First-principles data

We ran PBEsol on a (100) film of YMnPdSi2 (about 8 Å thick, with Re for the outermost Mn) and found that its net moment is 0.10 μB per atom.